Calculated properties

crystal, space group, system, functional, result
Co₃MnB₄(012) surface, "Pm, no. 6", -, RPBE, Ead of H using RPBE -0.35 eV; Ead of Cl using RPBE -0.60 eV; hydrogen adsorption energy minus chlorine adsorption energy calculated with the RPBE functional 0.25 eV
Au₄Mn(121) surface, "I4/m, no. 87", -, RPBE, Ead of H using RPBE 0.14 eV
Ru₃BaO₉(001) surface, "P2₁/m, no. 11", -, RPBE, Ead of H using RPBE -1.44 eV; energy of adsorption of CH₃ (GGA-RPBE) 0.00 eV; RPBE adsorption energy difference ΔE_H − ΔE_CH₃ -1.43 eV
NbHfB₃(010) surface, "Cmcm, no. 63", slab: large, RPBE, Ead of H using RPBE -0.87 eV; energy of adsorption of OH (GGA-RPBE) -1.682 eV; RPBE adsorption energy difference ΔE_H − ΔE_OH 0.81 eV
Cu₄Ti₃(001) surface, "I4/mmm, no. 139", -, RPBE, Ead of H using RPBE -0.49 eV
CdI2-type rhodium ditelluride(011̄1) surface, -, -, RPBE, Ead of H using RPBE 0.31 eV
Cu21Ag19, P1, (001) surface, RPBE, Ead of H using RPBE 0.00 eV; energy of adsorption of OH (GGA-RPBE) 0.27 eV; RPBE adsorption energy difference ΔE_H − ΔE_OH -0.28 eV
Dy2Pd2Ge3, Cmcm, (112) surface, RPBE, Ead of H using RPBE -0.29 eV
RuMo₃B₃(130) surface, "Cmcm, no. 63", -, RPBE, Ead of H using RPBE -0.832 eV; energy of adsorption of CO (GGA-RPBE) -1.80 eV; RPBE adsorption energy difference ΔE_H − ΔE_CO 0.97 eV
IrMn₅(131) surface, "Cmmm, no. 65", -, RPBE, Ead of H using RPBE -0.51 eV; Ead of S using RPBE -2.175 eV; hydrogen adsorption energy minus sulfur adsorption energy calculated with the RPBE functional 1.66 eV
Fe₄LuB(101̄0) surface, "P6/mmm, no. 191", -, RPBE, Ead of H using RPBE -0.781 eV
RhSn2, I4/mcm, (110) surface, RPBE, Ead of H using RPBE 0.00 eV; energy of adsorption of OH (GGA-RPBE) 0.29 eV; RPBE adsorption energy difference ΔE_H − ΔE_OH -0.29 eV